Task: estimate the HSE06 hybrid DFT result for ZrPtSb [Pnma].
Answer: density of states N(E) averaged over approximately E_F ± 0.4 eV 0.393 states/eV per atom

Task: estimate the optB86b-vdW result for IrRuRh4Ni2Al8 [Imm2].
Answer: density of states N(E) averaged over approximately E_F ± 0.4 eV 0.378 states/eV per atom

Task: estimate the WC result for CrPd2 [Fmmm].
Answer: density of states N(E) averaged over approximately E_F ± 0.4 eV 0.843 states/eV per atom and maximum site-projected spin moment 2.383 Bohr magnetons

Q: What does BEEF-vdW give for MnFeCo6Ga4 [I4/mmm]?
A: The density of states N(E) averaged over approximately E_F ± 0.4 eV is 0.510 states/eV per atom, the spin polarization near E_F is 19.39 % and the maximum site-projected spin moment is 2.979 Bohr magnetons.

Q: What does vdW-DF-C09 give for TiV3Cr8 [P-4m2]?
A: The density of states N(E) averaged over approximately E_F ± 0.4 eV is 1.073 states/eV per atom.

Q: What does DFT (PBEsol) give for VCo2Ga [P4/mmm] (P4/mmm order with 67% unlike pairs)?
A: The density of states N(E) averaged over approximately E_F ± 0.4 eV is 1.004 states/eV per atom, the spin polarization near E_F is 40.75 %, the maximum site-projected spin moment is 0.722 Bohr magnetons and the energy relative to the ordered Fm-3m structure is 108.1 meV per atom.

Task: estimate the DFT (PBEsol) result for Ni2AuIn [Pm-3m].
Answer: density of states N(E) averaged over approximately E_F ± 0.4 eV 0.617 states/eV per atom and energy relative to the ordered Fm-3m structure 41.47 meV per atom

Task: estimate the r2SCAN meta-GGA result for Ca5Ir3S12 [P-62m] (-0.8% [1-100] uniaxial strain).
Answer: density of states N(E) averaged over approximately E_F ± 0.4 eV 0.641 states/eV per atom, strain energy 0.082 meV per atom and longitudinal stress in uniaxial tension (+) or compression (−) -0.218 GPa

Q: What does DFT (PBEsol) give for Mg2In4AlZnSn4 [I222] (-1% biaxial strain in the (010) plane)?
A: The density of states N(E) averaged over approximately E_F ± 0.4 eV is 0.370 states/eV per atom and the average in-plane normal stress (+ tensile, − compressive) is -0.983 GPa.

Q: What does DFT-LDA give for WVSTe3 [P3m1] (spin-polarized, FM)?
A: The density of states N(E) averaged over approximately E_F ± 0.4 eV is 0.465 states/eV per atom, the spin polarization near E_F is -8.64 % and the maximum site-projected spin moment is 0.580 Bohr magnetons.

Task: estimate the WC result for NbCoNiAl [F-43m].
Answer: density of states N(E) averaged over approximately E_F ± 0.4 eV 0.936 states/eV per atom and spin polarization near E_F -14.48 %

Q: What does DFT-LDA give for RhSn4 [P3_121] (+2% isotropic strain within the (11-20) plane)?
A: The density of states N(E) averaged over approximately E_F ± 0.4 eV is 0.353 states/eV per atom.